Calculations on TaNb2N3 (tantalum niobium nitride) (P-3m1, #164) with GGA-PBE yield a density of states N(E) averaged over approximately EF ± 0.2 eV of 0.457 states/eV per atom. Calculations on intermetallic TiMo (R-3m, #166) with GGA-PBEsol yield a density of states N(E) averaged over approximately EF ± 0.2 eV of 1.173 states/eV per atom. With AM05, we obtain for VPtSi (vanadium platinum silicide) (F-43m, #216) a density of states N(E) averaged over approximately EF ± 0.2 eV of 0.858 states/eV per atom, a ⟨vF⟩ of 1.474 10⁵ m/s, a degree of spin polarisation around EF of 96.89 % and a max. atomic spin moment ms of 1.089 μB. Calculations on Zn3P2 (zinc phosphide) (Pn-3m, #224) with GGA-PBEsol yield a density of states N(E) averaged over approximately EF ± 0.2 eV of 0.132 states/eV per atom. With revPBE, we obtain for AuSbO2 (R-3m, #166) a density of states N(E) averaged over approximately EF ± 0.2 eV of 0.575 states/eV per atom and a ⟨vF⟩ of 3.529 10⁵ m/s. Calculations on CuZnO2 (copper zinc oxide) (R-3m, #166) (12 GPa) with PBE+D4 yield a density of states N(E) averaged over approximately EF ± 0.2 eV of 0.533 states/eV per atom, a ⟨vF⟩ of 2.452 10⁵ m/s, a degree of spin polarisation around EF of -80.89 % and a max. atomic spin moment ms of 0.577 μB. Calculations on RuCoSi4 (ruthenium cobalt silicide) (R-3m, #166) with GGA-PBEsol yield a density of states N(E) averaged over approximately EF ± 0.2 eV of 0.348 states/eV per atom. Calculations on Pt4GeSi (P-6m2) (on the lattice of Ni4GeSi) with GGA-PBE yield a density of states N(E) averaged over approximately EF ± 0.2 eV of 0.384 states/eV per atom. With GGA-PBEsol, we obtain for PtZn2 (Fm-3m) a density of states N(E) averaged over approximately EF ± 0.2 eV of 0.291 states/eV per atom, a ⟨vF⟩ of 10.28 10⁵ m/s, a Hill-averaged shear modulus GH of 18.12 GPa, an E_Hill of 51.83 GPa, a C11 of 135.9 GPa and a C12 of 116.9 GPa. Calculations on Si3GeSn2 (Imm2, #44) (biaxially strained by -1% in the (001) plane) with r²SCAN (remark: doubtful) yield a density of states N(E) averaged over approximately EF ± 0.2 eV of 0.042 states/eV per atom. Calculations on intermetallic GdFe2 (F-43m, #216) with LDA (remark: doubtful) yield a density of states N(E) averaged over approximately EF ± 0.2 eV of 1.165 states/eV per atom, a degree of spin polarisation around EF of -16.73 % and a max. atomic spin moment ms of 6.761 μB. Calculations on intermetallic NiZnAl2 (P2_1/m, #11) (biaxially strained by +2% in the (010) plane) with GGA-PBE yield a density of states N(E) averaged over approximately EF ± 0.2 eV of 0.308 states/eV per atom, an energy relative to the unstrained structure of 5.918 meV per atom and a half-trace of the in-plane stress tensor (compression negative) of 3.662 GPa. Calculations on NbMo3C2N2 (Pm) (-1.6% biaxial strain in the (010) plane) with LDA (VWN) yield a density of states N(E) averaged over approximately EF ± 0.2 eV of 0.279 states/eV per atom. Calculations on FeNbSe4 (iron niobium selenide) (P-6m2, #187) (biaxially strained by +1.2% in the (0001) plane) with rev-vdW-DF2 yield a density of states N(E) averaged over approximately EF ± 0.2 eV of 0.737 states/eV per atom, a degree of spin polarisation around EF of -17.93 %, a max. atomic spin moment ms of 1.665 μB, an energy relative to the unstrained structure of 2.858 meV per atom and a half-trace of the in-plane stress tensor (compression negative) of 1.951 GPa. Calculations on BiSbSeTe2 (Imm2) with PBE+D3(BJ) yield a density of states N(E) averaged over approximately EF ± 0.2 eV of 0.616 states/eV per atom. With GGA-PBE, we obtain for IrCoNiSi6 (iridium cobalt nickel silicide) (I4mm, #107) a density of states N(E) averaged over approximately EF ± 0.2 eV of 0.284 states/eV per atom.